First-principles data

Ba4Ti2O7(O2) [Pmma]
functional: HSE06
theoretical direct band gap: 3.53 eV

RbCuSe [Pnma]
functional: r²SCAN+rVV10
average volume per atom: 31.8 A^3/atom

ZrSn3O8 [Cmmm]
functional: r2SCAN
shear modulus of elasticity: 97 GPa
elastic modulus: 252 GPa

Cs2CdSe2 (110) surface [Ibam]
functional: r²SCAN+rVV10
specific surface energy: 0.26 J/m2

LuPa3N4 [Cmmm]
functional: r2SCAN
average volume per atom: 14.6 A^3/atom

Hf17Ge18 [P21]
functional: r2SCAN
net spin moment: 0.00 μ_B/atom

Ti2TaAl9 [I4/mmm]
functional: r2SCAN
average volume per atom: 15.7 A^3/atom

BaPa3N3Te [P4/nmm], no spin
functional: r2SCAN
average volume per atom: 22.9 A^3/atom

spinel zinc thiochromite
functional: HSE06
theoretical direct band gap: 1.81 eV

Y3ScO6 [Ia-3], H_i defect
functional: the study of a defect (r²SCAN, against HSE06's band edges)
energy of formation of the defect with the Fermi energy at the gap centre, in the growth limit that favours it: 0.66 eV

Sr2ScV2O9 [P21/m]
functional: r²SCAN+U
formation energy from the elements: -2.93 eV per atom

K2HgO2 [I4/mmm]
functional: r2SCAN
incompressibility: 34 GPa